Calculated properties

Within PBE+D3(BJ), HfSSe (C2/m) (at 4.5 GPa) is found to have a longest Hf–neighbour distance in the first coordination sphere of 2.632 Å and a relative volume change of -9.124 %. Ti3Al5 (Pmmm) (+3% biaxial strain in the (010) plane) was studied in EAM (force field), where its E(ε) − E(0) equals 5.579 meV/atom and its mean in-plane stress σ∥ (positive = tensile) equals 1.477 GPa. A sheet of Cd2SSe (on the lattice of Sn2SSe) was studied in DFT-PBEsol, where its E_vac − E_VBM equals 5.41 eV. Within MACE-MPA-0 (machine-learned potential), LiInO2 (P63/mmc) (remark: without LO-TO splitting) is found to have a top zone-centre optical mode of 835 cm⁻¹.